- subsurface interstitial B under the Cu(110) surface, 1.8 B atoms/nm², most stable site 2.15 to 4.3 Å deep: rev-vdW-DF2 vibrational frequency of B in the fixed host (lowest of three modes) 575 cm⁻¹, vibrational frequency of B in the fixed host (middle of three modes) 605 cm⁻¹, vibrational frequency of B in the fixed host (highest of three modes) 619 cm⁻¹
- the transition state for diffusion of B into the Si-terminated MnP-type RhSi(011) surface, axes b < a < c, 1.3 B atoms/nm², between its most stable site on the surface and that up to 2.15 Å deep: rev-vdW-DF2 vibrational frequency of B in the fixed host (lower of two modes across the path) 564 cm⁻¹, vibrational frequency of B in the fixed host (higher of two modes across the path) 657 cm⁻¹